Within r2SCAN with HSE06 band edges, Mg vacancy in Mg3WN4 (Pmn21) (site 2a at 0 0.16 0) is found to have a (1−/2−) level relative to the valence band maximum of 1.62 eV and a (1−/2−) level's depth below the conduction band minimum of 3.21 eV. Within DFT-r2SCAN, a Ca1 O6 Rh1 Sr3(11-20) slab (R-3c, No. 167) (2 Sr termination above 2 O) is found to have a m_loc of the uppermost Rh sites of 0.52 μ_B.